First-principles data

trigonal Ca2IrZn6 (P-3m1) by DFT (PBEsol) (remark: doubtful) → density of states N(E) averaged over approximately E_F ± 0.2 eV 0.331 states/eV per atom
trigonal LaScCu2Ga2 (P-3m1), at 3 GPa by DFT-LDA → density of states N(E) averaged over approximately E_F ± 0.2 eV 0.701 states/eV per atom
PdAuIn2 (P-3m1), -1.5% biaxial strain in the (0001) plane by DFT (PBEsol) → density of states N(E) averaged over approximately E_F ± 0.2 eV 0.434 states/eV per atom, mean carrier speed at the Fermi energy 8.949 10⁵ m/s, E_strained − E_unstrained 4.657 meV atom⁻¹, average of the two in-plane principal stresses (tension taken as positive) -2.297 GPa
monoclinic Ge2S3 (C2/m) by optB86b-vdW → density of states N(E) averaged over approximately E_F ± 0.2 eV 0.372 states/eV per atom
tetragonal Co4NbV3 (I4/mmm) by DFT-LDA → density of states N(E) averaged over approximately E_F ± 0.2 eV 1.144 states/eV per atom
TaPd (P4/nmm) by HSE06 hybrid DFT → density of states N(E) averaged over approximately E_F ± 0.2 eV 0.359 states/eV per atom, mean carrier speed at the Fermi energy 6.083 10⁵ m/s
VIr2Zn (P4/mmm), +2% biaxial strain in the (001) plane, other dimensions held by vdW-DF-C09 → density of states N(E) averaged over approximately E_F ± 0.2 eV 0.788 states/eV per atom, mean carrier speed at the Fermi energy 4.659 10⁵ m/s
tetragonal Y3Pt2Ga (P4/mmm) by r2SCAN+D3(BJ) → density of states N(E) averaged over approximately E_F ± 0.2 eV 0.537 states/eV per atom
trigonal BaLaNi2As2 (P-3m1) by LDA (VWN) → density of states N(E) averaged over approximately E_F ± 0.2 eV 0.471 states/eV per atom
C11b MoGe2, -3.6% axial strain along [100] at fixed cross-section by r2SCAN meta-GGA → density of states N(E) averaged over approximately E_F ± 0.2 eV 0.195 states/eV per atom, mean carrier speed at the Fermi energy 4.198 10⁵ m/s, E_strained − E_unstrained 22.05 meV atom⁻¹, uniaxial stress (tension positive) -13.41 GPa
cubic LiZrCu4 (F-43m) by DFT (PBEsol) → density of states N(E) averaged over approximately E_F ± 0.2 eV 0.595 states/eV per atom, G_H 55.67 GPa, Young's modulus E in the Hill approximation 145.4 GPa, elastic modulus C11 182.0 GPa, elastic modulus C12 96.40 GPa, elastic modulus C44 66.37 GPa
tetragonal Ca3Pt2Au (P4/mmm) by DFT (PBEsol) → density of states N(E) averaged over approximately E_F ± 0.2 eV 0.358 states/eV per atom
LaIrAs (I41md), -1% biaxial strain in the (100) plane by r2SCAN meta-GGA → density of states N(E) averaged over approximately E_F ± 0.2 eV 0.555 states/eV per atom, E_strained − E_unstrained 2.475 meV atom⁻¹, average of the two in-plane principal stresses (tension taken as positive) -1.770 GPa
FeB-type TiSi (Pnma), -0.5% biaxial strain in the (001) plane by HSE06 hybrid DFT → density of states N(E) averaged over approximately E_F ± 0.2 eV 0.178 states/eV per atom, E_strained − E_unstrained 0.762 meV atom⁻¹, average of the two in-plane principal stresses (tension taken as positive) -1.789 GPa
tetragonal CdY2Ag (P4/mmm), +1.2% (001) biaxial strain by r2SCAN meta-GGA → density of states N(E) averaged over approximately E_F ± 0.2 eV 0.728 states/eV per atom, mean carrier speed at the Fermi energy 3.911 10⁵ m/s, E_strained − E_unstrained 1.653 meV atom⁻¹, average of the two in-plane principal stresses (tension taken as positive) 1.085 GPa
La4CuIn3 (Pmm2), +1% uniaxial strain along [010], other dimensions held by r2SCAN meta-GGA → density of states N(E) averaged over approximately E_F ± 0.2 eV 0.834 states/eV per atom, E_strained − E_unstrained 0.624 meV atom⁻¹, uniaxial stress (tension positive) 0.671 GPa
ZrMo2CN2 (I4mm) by r2SCAN+SOC → density of states N(E) averaged over approximately E_F ± 0.2 eV 0.407 states/eV per atom
rhombohedral Ti3Mo3Sb2 (R32) by HSE06 hybrid DFT → density of states N(E) averaged over approximately E_F ± 0.2 eV 0.316 states/eV per atom
Hf2CrIn (P4/mmm), +2.4% uniaxial strain along [100], other dimensions held by HSE03+SOC → density of states N(E) averaged over approximately E_F ± 0.2 eV 0.411 states/eV per atom, mean carrier speed at the Fermi energy 4.009 10⁵ m/s, E_strained − E_unstrained 7.295 meV atom⁻¹, uniaxial stress (tension positive) 4.904 GPa
Mg6Zn2N (Fm-3m) by DFT (PBEsol) → density of states N(E) averaged over approximately E_F ± 0.2 eV 0.331 states/eV per atom
orthorhombic NiAgCu3 (Imm2), -3% (001) biaxial strain by r2SCAN+rVV10 → density of states N(E) averaged over approximately E_F ± 0.2 eV 0.443 states/eV per atom
CrB-type YSi, under uniaxial strain of -1.6% in the [100] direction by DFT-LDA → density of states N(E) averaged over approximately E_F ± 0.2 eV 0.561 states/eV per atom, mean carrier speed at the Fermi energy 4.134 10⁵ m/s, E_strained − E_unstrained 2.483 meV atom⁻¹, uniaxial stress (tension positive) -2.364 GPa
Ge2MnSe4 (R-3m) by rVV10 → density of states N(E) averaged over approximately E_F ± 0.2 eV 0.512 states/eV per atom, G_H 15.56 GPa, Young's modulus E in the Hill approximation 39.98 GPa, elastic modulus C11 75.28 GPa, elastic modulus C12 13.70 GPa, elastic modulus C13 19.46 GPa
cubic NiIr7 (Fm-3m) by mBEEF → density of states N(E) averaged over approximately E_F ± 0.2 eV 0.815 states/eV per atom, spin polarization ratio near the Fermi energy -7.63 %, max. atomic spin moment m_s 1.153 μB